Computed values

Pt₂IrAg (space group C2/m, No. 12) by PBEsol → average Pt-site bond length (12 nearest neighbors) 2.775 Å
Pt₃Al₄ (space group C2/m, No. 12) by PBEsol → average Pt-site bond length (12 nearest neighbors) 2.758 Å